Computed values

At the r2SCAN level, a (10-13)-oriented surface of ScMo3 (P3m1) shows a specific surface energy of 2.4 J/m^2.